{"formula": "Zr₅Si₁.₅Ga₁.₅", "sg": "No. 193", "case": "chemically disordered alloy", "xc": "DFT-r2SCAN", "cell volume per atom [Å³/atom]": 20}
{"formula": "TiSn2O4", "sg": "P42/mbc", "xc": "DFT-r2SCAN", "cell volume per atom [Å³/atom]": 15}